First-principles data

Ge2Ni5 (space group P63cm, hexagonal) was studied in DFT (PBEsol), where its volume equals 11.4 Å³ per atom.

Al2ScZr9 (space group P4/mmm, tetragonal) was studied in r2SCAN meta-GGA, where its volume equals 21.8 Å³ per atom.

O15Pb5Ti4Zr (space group Cmm2, orthorhombic) was studied in r2SCAN meta-GGA, where its volume equals 13.4 Å³ per atom.

Within r2SCAN meta-GGA, SSe2TeZn4 (space group I-42m, tetragonal) is found to have a volume of 23.2 Å³ per atom.

Within r2SCAN meta-GGA, Ca2O8Ti3 (space group C2/m, monoclinic) is found to have a volume of 12.3 Å³ per atom.

Within r2SCAN meta-GGA, SrSc4Si5O17 (space group P21/m) is found to have a volume of 11.8 Å³ per atom.

Al9BaFe2 (space group P6/mmm, hexagonal) was studied in r2SCAN meta-GGA, where its volume equals 18.0 Å³ per atom.

Within r2SCAN meta-GGA, P2TeY3 (space group P-3m1, trigonal) is found to have a volume of 24.9 Å³ per atom.